When triethylaluminium adsorbed on a full inhibitor layer of aniline (bound by aniline → C6H6N* + ½ H2; 1.9 per nm²) on bare Ru(0001) (1.57 nm² cell, gas at 10 Pa) is calculated with transition-state theory on rev-vdW-DF2//r²SCAN+rVV10 (remark: not checked against measurements; with estimated vibrations), the common logarithm of the fraction of sites occupied by the intact molecule at equilibrium at 250 °C, disregarding reactions is -0.2.

We ran r²SCAN+rVV10 on HfO2 in space group Pca2₁ (No. 29) ((101) film under -2% biaxial strain, lowest of the unconstrained polarization-reversal paths found, 32 f.u. reversed) (remark: the saddle is unconfirmed) and found that its average volume per cation in the transition-state structure is 33.84 Å³ and its calculated band gap Eg (at the transition state) is 5.17 eV.

We ran transition-state theory on rev-vdW-DF2//r²SCAN+rVV10 on the reaction Ru(tmm)(CO)3 → Ru(tmm)(CO)2* + CO* (Ru(tmm)(CO)3 = tricarbonyl(trimethylenemethane)ruthenium) at a full inhibitor layer of butylamine (bound by BuNH2 → C4H10N* + ½ H2; 6.1 per nm²), less one molecule per cell, on bare Cu(111) (1.48 nm² cell, gas at 10 Pa) (remark: not checked against measurements; an unconfirmed saddle; with estimated vibrations) and found that its activation energy for reaction out of the adsorbed state from the Arrhenius equation at 250 °C is 3.01 eV, its log k (base 10, k in s⁻¹) for the surface reaction from the adsorbed state at 250 °C is -15.9, its log10(k_−1/s⁻¹) for the reverse step at 250 °C is 12.2 and its log10(r_fwd / s⁻¹) per site at 250 °C, reverse reaction neglected is -26.2.

When electron attachment to an isolated CF3CN molecule with dissociation into neutral CF3 and the CN⁻ anion (parent molecule: trifluoroacetonitrile) is calculated with CCSD(T)//ωB97X-D3(BJ) (remark: not checked against measurements), the reaction threshold energy from thermochemistry at 0 K is 0.96 eV.